Calculated properties

compound, space group, system, method, remark, result
molybdenum sulfide selenide (MoSeS), P-6m2, -, r²SCAN with spin–orbit coupling, "The undoped crystal's own electrons and holes change the coefficient by 10 μV/K or more up to 10¹⁸ per cm³ at 600 K and up to 10¹⁹ at 900 K, and the second set's often at heavier doping and lower temperature too. Those values hang on the gap, and on giving electrons and holes the same relaxation time. r2SCAN usually makes a gap too narrow. HSE06 gives these bands a gap of 0.97 eV", "undoped Seebeck coefficient (a, 300 K) -383 μV/K; undoped Seebeck coefficient (c, 300 K) 1235 μV/K"
Y3RhN, Cmcm, -, DFT (r2SCAN), -, energy of formation -1.07 eV/atom
Tl3CrTi2S6, C2/m, -, DFT (r2SCAN), -, volume 21.3 Å³/atom
Ag5F8, C2/m, -, DFT (r2SCAN), -, magnon bandwidth 309 meV
anti-ReO3 cuprous nitride, -, "Cd substitutional on Cu (Cd_{Cu}), host decomposition products as atomic reservoirs", r²SCAN with HSE06 band edges, further charges may be stable, formation energy with Fermi level at valence band top (charge +1) 0.31 eV
tetragonal barium tetrafluorostannate, -, "In substitutional on Sn (In_{Sn}), Δμ at the growth limit of lowest defect ΔHf", r²SCAN+rVV10 with HSE06 band edges, -, formation energy with Fermi level in mid gap 0.52 eV
K6Co3Cl14, P1, -, r²SCAN+U+rVV10, -, energy above hull 45 meV/atom; density 2.41 g/cm³
Sr5Ca3Si4, Pm, -, DFT (r2SCAN), -, hole polaron mass 1.0 m_e
UIrGa5, P4/mmm, -, DFT (r2SCAN), -, field gradient Vzz (Ir) -4.54 ×10²¹ V/m²; field gradient's asymmetry (Ir) 0.00; quadrupole coupling size (Ir) 89.6 MHz; highest NQR line (Ir) 44.8 MHz
AuHfN, I4/mmm, Mössbauer signal from 197Au nuclei, DFT (r2SCAN), -, quadrupole splitting (Au) 4.02 mm/s; field gradient Vzz (Au) 37.6 ×10²¹ V/m²; field gradient's asymmetry (Au) 0.21
trigonal hafnium molybdate, P-31c, "Mo-on-Hf antisite (Mo_{Hf}), 2b lattice site, (x, y, z) = (0, 0, 0), growth limit where this defect forms most easily", r²SCAN+rVV10 with HSE06 band edges, -, formation energy with Fermi level in mid gap 0.32 eV
SrIrGaAl3, Pmma, -, DFT (r2SCAN), -, quadrupole coupling size (Ir) 166 MHz; highest NQR line (Ir) 86.2 MHz
Ba2Sn2Ge, C2/m, -, DFT (r2SCAN), -, universal anisotropy index 5.8
Y4C2Bi, Cmcm, -, DFT (r2SCAN), -, resistivity times mean free path along worst axis 276 ×10⁻¹⁶ Ω m²
Sr3CoO5, I4/mcm, -, r²SCAN with spin–orbit coupling, -, "orbital moments (spins along c, Co) 0.042 μB; orbital moments (spins along a, Co) 0.037 μB"
Ba3In2O6, I4/mmm, "Mg substitutional on In (Mg_{In}), Δμ at the growth limit of lowest defect ΔHf", r²SCAN with HSE06 band edges, -, formation energy with Fermi level at valence band top (charge 0) 1.02 eV; formation energy with Fermi level at valence band top (charge -1) 1.68 eV
SrIr3Cu2, P6/mmm, -, DFT (r2SCAN), -, field gradient Vzz (Ir) -21.0 ×10²¹ V/m²; field gradient's asymmetry (Ir) 0.22
SrSnP, P4/nmm, p-type conduction, r²SCAN with spin–orbit coupling, "The undoped crystal's own electrons and holes change the coefficient by 10 μV/K or more up to 10²¹ per cm³ at 300 K, up to 10²¹ at 600 K and up to 10²¹ at 900 K, and the second set's often at heavier doping and lower temperature too. Those values, of which some even have their sign reversed, hang on the overlap, and on giving electrons and holes the same relaxation time. r2SCAN can close a real gap. HSE06 gives these bands no gap", Seebeck coefficient at 600 K (doping 1e+20 per cm³) -6 μV/K
Ti3TaC4, Cmmm, -, DFT (r2SCAN), -, "rms displacement at 298 K (C, a) 0.057 Å; rms displacement at 298 K (C, b) 0.056 Å; rms displacement at 298 K (C, c) 0.056 Å"
3R-tantalum diselenide, -, -, DFT (r2SCAN), -, mean field temperature 331 K; Curie Weiss temperature 89 K; magnon bandwidth 232 meV
Y8CuGa2, C2/m, -, DFT (r2SCAN), -, plasma frequency 1.25 eV; rms Fermi velocity 1.60 ×10⁵ m/s; resistivity times mean free path 56.6 ×10⁻¹⁶ Ω m²; lowest plasma frequency 1.19 eV; highest plasma frequency 1.33 eV; resistivity times mean free path along best axis 51.8 ×10⁻¹⁶ Ω m²
WNiIr2, I4/mmm, Mössbauer signal from 193Ir nuclei, DFT (r2SCAN), -, quadrupole splitting (Ir) 0.54 mm/s; field gradient Vzz (Ir) 3.51 ×10²¹ V/m²; field gradient's asymmetry (Ir) 0.00
CrNiRu, P21/m, -, r²SCAN with spin–orbit coupling, -, "orbital moments (spins along b, Cr) -0.004 μB; orbital moments (spins along b, Ru) 0.024 μB; orbital moments (spins along [1 0 0.83], Cr) -0.005 μB; orbital moments (spins along [1 0 0.83], Ru) 0.027 μB"
Rh2TiSn, I4/mmm, -, MS2, -, volume 15.3 Å³/atom